Computed values

## CrPCl, nanosheet, two layers, turned 180°, P over Cl
vdW-DF-C09 results
remark: doubtful
WF: 6.32 eV

## Ta2SiS2, nanosheet, two layers, turned 180°, S over S
PBE+D3(BJ) results
WF: 5.09 eV

## SbNbC2, sheet, two layers, parallel, Sb over Nb
LDA results
remark: doubtful
WF: 4.93 eV

## NbSSe, nanosheet, two layers, parallel, Se over S
GGA-PBE results
remark: doubtful
WF: 5.78 eV

## CoTe2, sheet, two layers, parallel, Te over a deeper Te
LDA results
WF: 4.99 eV

## ordered PtS0.5Te0.5, nanosheet, two layers, turned 180°, S over Te
RPBE results
remark: doubtful
WF: 4.41 eV

## HfSeTe, nanosheet, two layers, parallel, Te over Se
PBE+rVV10L results
remark: doubtful
WF: 4.85 eV

## ScGe2SbS5, nanosheet, two layers, parallel, S over Sc
r2SCAN+SOC results
remark: doubtful
WF: 6.52 eV

## TaS2, nanosheet
GGA-PBEsol results
WF: 6.03 eV

## C, nanosheet, two layers, parallel, C over a hollow
LDA results
remark: doubtful
WF: 4.52 eV

## SnSTe, nanosheet, two layers, turned 180°, Te over S
rev-vdW-DF2 results
remark: doubtful
WF: 5.74 eV

## SnSeTe, nanosheet, two layers, parallel, Te over Se
revPBE+D3(BJ) results
remark: doubtful
WF: 5.15 eV

## B2S2Te, nanosheet, two layers, turned 180°, S over S
revPBE+D3(BJ) results
WF: 3.61 eV

## HfSTe, nanosheet, two layers, turned 180°, Te over Te
LDA results
remark: doubtful
WF: 5.02 eV

## VSSe, nanosheet, two layers, parallel, Se over S
revPBE results
remark: doubtful
WF: 5.34 eV

## VS2, nanosheet
PBE+D3(BJ) results
WF: 5.89 eV

## Pt3Se4Te2, nanosheet, two layers, parallel, Se over Se
PBE+D3(BJ) results
remark: doubtful
WF: 5.12 eV

## ZrTe2, sheet, two layers, parallel, Te over a deeper Te
rev-vdW-DF2 results
WF: 5.11 eV

## CuAl2S4, nanosheet
PBEsol+D3(BJ) results
remark: doubtful
WF: 6.60 eV

## PbTl2GeTe2, nanosheet, two layers, parallel, Te over Tl
optB88-vdW results
WF: 5.19 eV

## Ge2P2Te, nanosheet, two layers, turned 180°, P over a deeper P
r2SCAN+D3(BJ) results
WF: 5.15 eV

## TiSe2, nanosheet, two layers, turned 180°, Se over Ti
optB88-vdW results
WF: 5.59 eV

## B2CTe, nanosheet, two layers, parallel, B over B
LDA results
remark: doubtful
WF: 3.33 eV

## NbS2, nanosheet, two layers, parallel, S over S
rev-vdW-DF2 results
WF: 6.29 eV